Computed values

With r²SCAN+rVV10, we obtain for YBa₃Se₄ (space group Cmmm) an interband ε2 at 0.5 eV of 0.15, an interband ε2 at 0.75 eV of 1.8, an interband ε2 at 1 eV of 0.67, an interband ε2 at 1.25 eV of 0.40, an interband ε2 at 1.5 eV of 0.39 and an interband ε2 at 2 eV of 0.13.

Calculations on Rh₄LaB (space group P6/mmm) with r²SCAN yield an interband ε2 at 3 eV of 14 and an interband ε2 at 5 eV of 8.0.

With r²SCAN, we obtain for Hf₄C₂O (space group C2/m) an interband ε2 at 0.5 eV of 23, an interband ε2 at 0.75 eV of 25, an interband ε2 at 1 eV of 20, an interband ε2 at 1.25 eV of 16, an interband ε2 at 1.5 eV of 17 and an interband ε2 at 2 eV of 16.

Calculations on LaZn6Ga2 (space group P4/mmm) with r²SCAN yield an interband ε2 at 3 eV of 20 and an interband ε2 at 5 eV of 4.0.

With r²SCAN, we obtain for NiPd4In5 (space group P4/mmm) an interband ε2 at 0.5 eV of 11, an interband ε2 at 0.75 eV of 3.6, an interband ε2 at 1 eV of 2.2, an interband ε2 at 1.25 eV of 2.3, an interband ε2 at 1.5 eV of 3.8 and an interband ε2 at 2 eV of 8.2.

Calculations on Rh₅RuY₆ (space group Cmmm) with r²SCAN yield an interband ε2 at 3 eV of 8.8 and an interband ε2 at 5 eV of 9.5.

With r²SCAN, we obtain for Au₄Y₃ (space group R-3) an interband ε2 at 3 eV of 6.0 and an interband ε2 at 5 eV of 7.4.

With r²SCAN, we obtain for Mg2Ru5GaP2 (space group P4/mbm) an interband ε2 at 0.5 eV of 51, an interband ε2 at 0.75 eV of 20, an interband ε2 at 1 eV of 19, an interband ε2 at 1.25 eV of 17, an interband ε2 at 1.5 eV of 14 and an interband ε2 at 2 eV of 14.

Calculations on Pt₃NiY₂Ge₄ (space group P-4m2) with r²SCAN yield an interband ε2 at 0.5 eV of 52, an interband ε2 at 0.75 eV of 31, an interband ε2 at 1 eV of 26, an interband ε2 at 1.25 eV of 20, an interband ε2 at 1.5 eV of 17 and an interband ε2 at 2 eV of 13.

Calculations on Zr₂YP₃ (space group Immm) with r²SCAN yield an interband ε2 at 0.5 eV of 29, an interband ε2 at 0.75 eV of 27, an interband ε2 at 1 eV of 11, an interband ε2 at 1.25 eV of 7.2, an interband ε2 at 1.5 eV of 6.3 and an interband ε2 at 2 eV of 6.8.

With r²SCAN, we obtain for Al₂CaLi₂Ge₂ (space group R-3m) an interband ε2 at 3 eV of 24 and an interband ε2 at 5 eV of 6.5.

Calculations on Al₃Er (space group R-3m) with r²SCAN yield an interband ε2 at 0.5 eV of 70, an interband ε2 at 0.75 eV of 48, an interband ε2 at 1 eV of 39, an interband ε2 at 1.25 eV of 33, an interband ε2 at 1.5 eV of 33 and an interband ε2 at 2 eV of 32.

Calculations on PdSrGe₃ (space group I4mm) with r²SCAN yield an interband ε2 at 3 eV of 18 and an interband ε2 at 5 eV of 6.8.

Calculations on AlMg₂Sr (space group Cmcm) with r²SCAN yield an interband ε2 at 0.5 eV of 34, an interband ε2 at 0.75 eV of 18, an interband ε2 at 1 eV of 18, an interband ε2 at 1.25 eV of 37, an interband ε2 at 1.5 eV of 40 and an interband ε2 at 2 eV of 26.

Calculations on Ga₅Zn₃Ba₂ (space group P-4m2) with r²SCAN yield an interband ε2 at 0.5 eV of 71, an interband ε2 at 0.75 eV of 42, an interband ε2 at 1 eV of 26, an interband ε2 at 1.25 eV of 20, an interband ε2 at 1.5 eV of 22 and an interband ε2 at 2 eV of 21.

Calculations on Ni₄Ca₇Si₁₃ (space group P4/m) with r²SCAN yield an interband ε2 at 0.5 eV of 38, an interband ε2 at 0.75 eV of 33, an interband ε2 at 1 eV of 30, an interband ε2 at 1.25 eV of 27, an interband ε2 at 1.5 eV of 24 and an interband ε2 at 2 eV of 24.

With r²SCAN, we obtain for InPt₇As₂ (space group I4/mmm) an interband ε2 at 0.5 eV of 37, an interband ε2 at 0.75 eV of 47, an interband ε2 at 1 eV of 46, an interband ε2 at 1.25 eV of 36, an interband ε2 at 1.5 eV of 29 and an interband ε2 at 2 eV of 23.

With r²SCAN, we obtain for bilayer iridate Ir₂Sr₃O₇ (space group I4/mmm) an interband ε2 at 0.5 eV of 2.4, an interband ε2 at 0.75 eV of 3.4, an interband ε2 at 1 eV of 0.16, an interband ε2 at 1.25 eV of 0.14, an interband ε2 at 1.5 eV of 0.18 and an interband ε2 at 2 eV of 0.42.

With r²SCAN, we obtain for PdV₆As (space group Pm-3) an interband ε2 at 3 eV of 19 and an interband ε2 at 5 eV of 9.8.

Calculations on Pt₃PdBa₂Ge₄ (space group P-4m2) with r²SCAN yield an interband ε2 at 3 eV of 6.5 and an interband ε2 at 5 eV of 6.7.

Calculations on Au₃Pd₃Mg (space group P6₃/m) with r²SCAN yield an interband ε2 at 0.5 eV of 98, an interband ε2 at 0.75 eV of 52, an interband ε2 at 1 eV of 30, an interband ε2 at 1.25 eV of 24, an interband ε2 at 1.5 eV of 22 and an interband ε2 at 2 eV of 16.

Calculations on Ga₃PdLa₃Ge₂ (space group P-62m) with r²SCAN yield an interband ε2 at 3 eV of 16 and an interband ε2 at 5 eV of 7.9.

With r²SCAN, we obtain for Au₈AgCu₂ (space group Cmmm) an interband ε2 at 0.5 eV of 133, an interband ε2 at 0.75 eV of 57, an interband ε2 at 1 eV of 28, an interband ε2 at 1.25 eV of 15, an interband ε2 at 1.5 eV of 10 and an interband ε2 at 2 eV of 6.9.

Calculations on Hf2V3Ir (space group R-3m) with r²SCAN yield an interband ε2 at 0.5 eV of 41, an interband ε2 at 0.75 eV of 64, an interband ε2 at 1 eV of 50, an interband ε2 at 1.25 eV of 45, an interband ε2 at 1.5 eV of 45 and an interband ε2 at 2 eV of 35.

Calculations on Al₃Pd₃Mg (space group R-3m) with r²SCAN yield an interband ε2 at 0.5 eV of 38, an interband ε2 at 0.75 eV of 22, an interband ε2 at 1 eV of 11, an interband ε2 at 1.25 eV of 9.3, an interband ε2 at 1.5 eV of 7.9 and an interband ε2 at 2 eV of 3.1.

With r²SCAN, we obtain for SnZn₂Ba₂Si (space group P-6m2) an interband ε2 at 3 eV of 14 and an interband ε2 at 5 eV of 7.0.

With r²SCAN, we obtain for BiAl₂Ca₆ (space group Immm) an interband ε2 at 3 eV of 6.4 and an interband ε2 at 5 eV of 4.7.

Calculations on Mg5ZnIn2 (space group P63/mmc) with r²SCAN yield an interband ε2 at 3 eV of 8.4 and an interband ε2 at 5 eV of 1.6.

With r²SCAN, we obtain for Pt₂Ca₃As₄ (space group C2/m) an interband ε2 at 0.5 eV of 17, an interband ε2 at 0.75 eV of 5.2, an interband ε2 at 1 eV of 5.5, an interband ε2 at 1.25 eV of 8.4, an interband ε2 at 1.5 eV of 9.1 and an interband ε2 at 2 eV of 15.

With r²SCAN, we obtain for Zr₃Hf₂Sc₂ (space group C2/m) an interband ε2 at 0.5 eV of 77, an interband ε2 at 0.75 eV of 46, an interband ε2 at 1 eV of 35, an interband ε2 at 1.25 eV of 28, an interband ε2 at 1.5 eV of 23 and an interband ε2 at 2 eV of 21.

With r²SCAN, we obtain for Al₅Rh₄Nb (space group P4/mmm) an interband ε2 at 3 eV of 14 and an interband ε2 at 5 eV of 5.7.

Calculations on In₂RhMg₂ (space group Ibam) with r²SCAN yield an interband ε2 at 3 eV of 8.9 and an interband ε2 at 5 eV of 3.5.